First-principles data

NbPd$_4$ (I4/m) / HSE06 / calculated energy gap 0.00 eV
(11-20) In$_3$Te$_2$ surface (R-3m), 4.3 Å film / HISS (remark: doubtful) / calculated energy gap 0.34 eV
SrLa4 (I4/mmm) / r²SCAN / calculated energy gap 0.00 eV
Sr3Cu2Ge3 (Cmcm), (110) surface, 7.9 Å film / HSE06 / calculated energy gap 0.00 eV